According to GLLB-SC, ordered Zr₀.₅Ti₀.₅Cl₄ (P2, no. 3) (remark: doubtful) has a hole effective mass (harmonic mean over directions) of 1.925 mₑ.